Computed values

bare W(100), one impact of a neutral 8 eV He atom, incident along the normal, on a line that passes 1.87 Å from W at the top and 1.94 Å from W at the top, slab at 0 K, depths below the host's highest atom, negative above it | r2SCAN molecular dynamics (remark: one trajectory, not a mean) | projectile kinetic energy at 22.8 fs: 1.15 eV | projectile kinetic energy at 27.9 fs: 4.49 eV | projectile kinetic energy at 32.1 fs: 6.03 eV | projectile kinetic energy at 35.8 fs: 6.79 eV | projectile kinetic energy at 42.8 fs: 7.26 eV | projectile kinetic energy at 46.3 fs: 7.32 eV
bare Si(100)-p(2×2) surface with asymmetric dimers, one impact of a neutral 5 eV H atom, normal incidence, impact parameters 1.79 Å to top-layer Si and 0.84 Å to Si at depth 1.4 Å, slab at 0 K, depth measured from the topmost host atom, positive inward | r2SCAN molecular dynamics (remark: the total energy wasn't well conserved; one trajectory, not a mean) | projectile kinetic energy at 11.8 fs: 5.17 eV | projectile kinetic energy at 13.8 fs: 5.79 eV | projectile kinetic energy at 29.5 fs: 0.24 eV | projectile kinetic energy at 31.3 fs: 4.13 eV | projectile kinetic energy at 54 fs: 3.28 eV | projectile kinetic energy at 78 fs: 2.86 eV
HfO₂(-111) (monoclinic, clean surface), one impact of a neutral 15 eV Ar atom, incident along the normal, on a line that passes 0.80 Å from O 1.2 Å below the top and 1.59 Å from Hf 1.2 Å below the top, slab at 0 K, at the moment of the greatest force on the projectile | r2SCAN molecular dynamics (remark: the total energy wasn't well conserved; one trajectory, not a mean) | projectile kinetic energy Ek: 1.56 eV
graphite(0001) slab, one impact of a neutral 42 eV Ar atom, incidence: normal, aim offset: 0.1 Å from center of widest top-layer gap, impact parameters: 1.32 Å (C, top) and 1.36 Å (C, top), slab: 0 K, depth origin: highest host atom (negative = above) | r2SCAN molecular dynamics (remark: the total energy wasn't well conserved; one trajectory, not a mean) | projectile kinetic energy at 57.5 fs: 1.95 eV | projectile kinetic energy at 73.4 fs: 3.93 eV | projectile kinetic energy at 88.4 fs: 5.09 eV | projectile kinetic energy at 101.1 fs: 5.34 eV
clean Pt(111) surface, one impact of a neutral 6.8 eV Xe atom, incident at 30° from the normal, on a line that passes 0.39 Å from Pt at the top and 0.99 Å from Pt 2.3 Å below the top, slab at 0 K, depths below the host's highest atom, negative above it | r2SCAN molecular dynamics (remark: one trajectory, not a mean) | projectile kinetic energy at 1.3 fs: 6.86 eV | projectile kinetic energy at 24 fs: 6.91 eV | projectile kinetic energy at 44.4 fs: 6.88 eV | projectile kinetic energy at 65 fs: 6.52 eV | projectile kinetic energy at 87 fs: 4.20 eV | projectile kinetic energy at 97.5 fs: 1.58 eV